DFT results

Q: What does r2SCAN meta-GGA give for an O atom (bonded to 2 In and 2 Zn; 1.77 Å from the defect) at interstitial H (charge +1; as a hydroxyl; nearest metals Zn at 2.4 Å, Zn at 2.4 Å, In at 2.7 Å, In at 2.7 Å and In at 2.7 Å) in a-InGaZnO<sub>4</sub> (low density, 5.24 g/cc) (remark: not checked against measurements; a learned potential made the glass; without the cell's charged background, about 0.2 eV higher per unit of positive charge; with the core hole its sign may differ)?
A: The initial-state chemical shift of the O 1s binding energy from its mean in the defect-free film is 0.14 eV and the initial-state ΔBE(O 1s) vs. the same atom without the defect is 0.19 eV.